Simulation summary

BiInSc₄N₂ in P-6m2 by PET-MAD-S 1.6 (machine-learned potential) => VRH shear modulus G 72.05 GPa, aggregate Young's modulus Y (VRH) 173.5 GPa, single-crystal elastic constant C11 200.4 GPa, single-crystal elastic constant C12 55.47 GPa, single-crystal elastic constant C13 43.45 GPa, single-crystal elastic constant C33 194.0 GPa
K3Cl2I in P-3m1, (11-20) surface, 9.2 Å film by DFT (LDA) => conduction band minimum below the vacuum level 2.06 eV
(110)-oriented Zn₄Pt₅Sc surface in P4/mmm, 8.2 Å film by r2SCAN+SOC => E_vac − EF 4.47 eV
ZrNbO4 in C2/m, (001) surface, 6.4 Å film by r2SCAN-L (remark: doubtful: it includes the strain energy of another functional's geometry) => surface formation energy 0.97 J m-2
Pd₂RhV₂ in I4/mmm by DFT-PBEsol => electronic density of states near the Fermi level (within about 0.2 eV) 0.755 states/eV per atom
CoTaSi in F-43m, vanadium atom occupying a tantalum lattice site, 1 in 8 by r2SCAN+rVV10 => computed maximum bandgap in the neighbourhood of the Fermi energy 1.229 eV, computed energy gap between occupied and unoccupied states 1.229 eV
Sn₂Pb₂SeTe₃ in R-3m by DFT-r2SCAN => lattice parameter a 4.499 Å, unit-cell parameter c 44.09 Å
HfTeH2 in R3m, (11-20) surface, 8.9 Å film by sX-LDA => conduction band minimum below the vacuum level 4.10 eV
AlCu₈ in I4/mmm by DFT-HSE06 (remark: doubtful: it includes the strain energy of another functional's geometry) => formation enthalpy -0.08 eV atom⁻¹
SrAg7Zn5 in C2, Cd substituting for Zn (next to 6 Ag and 4 Zn), 1 in 10 by DFT-HSE06 (remark: doubtful: it includes the strain energy of another functional's geometry) => substitution energy E_sub 0.01 eV
(100)-oriented MoHfGe surface in Pnma, 13.9 Å film by HSE12s => computed Eg 0.00 eV
Bi₃SbS₂Te₄ in Pm, phosphorus atom occupying an antimony lattice site, 1 in 4 by M05 => computed maximum bandgap in the neighbourhood of the Fermi energy 1.772 eV, computed energy gap between occupied and unoccupied states 1.772 eV
(001)-oriented NiPdY₄ surface in C2/c, 5.1 Å film by DFT-HSE06 => E_vac − EF 2.88 eV
(100)-oriented Zn₃Zr₂ surface in Fdd2, 9.3 Å film by r2SCAN+rVV10 => computed Eg 0.00 eV
(100)-oriented VAuAg₂S₄ surface in I-42m, 8.3 Å film by HSEsol+SOC => computed direct band gap 0.787 eV
Ga₄Zn₃Ba in P4/mmm by HSE12s (remark: doubtful) => electronic density of states near the Fermi level (within about 0.4 eV) 0.322 states/eV per atom
(11-20)-oriented CrKS₂ surface in P-3m1, 7.2 Å film by TPSS => magnetization M 0.75 μ_B/atom
Pd₂Pt₅Mg in C2/m, silver atom occupying a palladium lattice site, 1 in 8 by AM05 (remark: doubtful: it includes the strain energy of another functional's geometry) => substitution energy E_sub 0.25 eV
Sc₄N₂Se₃ in C2/m, oxygen atom occupying a nitrogen lattice site, 1 in 6 by DFT-HSE06 => computed maximum bandgap in the neighbourhood of the Fermi energy 1.884 eV, computed energy gap between occupied and unoccupied states 0.000 eV
ordered Ag₂Al₀.₅Ga₀.₅ in P321 by PET-OMat-S (machine-learned potential) => volume 17.1 Å^3/atom
WCr₂MnO₈ in Cmmm, neutral chromium vacancy, 24-atom cell by DFT-PBEsol (remark: not the ground state) => electronic density of states near the Fermi level (within about 0.4 eV) 0.432 states/eV per atom, spin polarisation near the Fermi level 31.05 %, total spin magnetic moment of the cell 11.63 μ_B, maximum local spin moment 2.658 μ_B
(100)-oriented Nb₂TaSi₂ surface in P4/mbm, 13.4 Å film by HSE12 => E_vac − EF 4.30 eV
Mg2CdY3PtCu2 in Amm2 by MS-B86bl => electronic density of states near the Fermi level (within about 0.4 eV) 0.821 states/eV per atom, ΔE_mix vs. P-62m Mg₃Y₃PtCu₂ and P-62m Cd₃Y₃PtCu₂ -9.232 meV atom⁻¹
Ga₈PtY₂ in P4/mmm, neutral gallium vacancy (site 2 of 3), 33-atom cell, from the pure elements by SevenNet-l3i5 (machine-learned potential) => formation enthalpy 0.80 eV
In₄IrSr in Pmma, lead atom occupying an indium lattice site (next to 2 Ir), 1 in 16 by PET-OMat-S (machine-learned potential) => substitution energy E_sub 0.88 eV
SrRhBi in P21/m, (010) surface, 9.0 Å film by PET-MAD-S 1.6 (machine-learned potential) => surface formation energy 0.85 J m-2
(11-20)-oriented PtLaAs surface in P-6m2, 4.3 Å film by N12 => electronic density of states near the Fermi level (within about 0.2 eV) 0.561 states/eV per atom
Ag₄SiO₄ in P4₂/n, antimony atom occupying a silicon lattice site, 1 in 4 by DFT-HSE06 (remark: doubtful) => computed maximum bandgap in the neighbourhood of the Fermi energy 1.139 eV
(110)-oriented AlIn₂As₃ surface in C222₁, 11.3 Å film by DFT-PBEsol => surface formation energy 0.83 J m-2
In₈P₃As₂Sb₃ in Cm, carbon atom occupying a phosphorus lattice site (site 1 of 3), 1 in 9 by DFT (LDA) (remark: doubtful: it includes the strain energy of another functional's geometry) => substitution energy E_sub 3.23 eV
NbMoVS₆, neutral sulfur vacancy (next to 1 Nb and 2 V) in a sheet, 27-atom cell, from the pure elements by r2SCAN+rVV10 => formation enthalpy 1.66 eV
Fe4Pt5Ni4 in P-1 by DFT-HSE06 => electronic density of states near the Fermi level (within about 0.4 eV) 0.237 states/eV per atom, spin polarisation near the Fermi level -3.01 %, maximum local spin moment 3.561 μ_B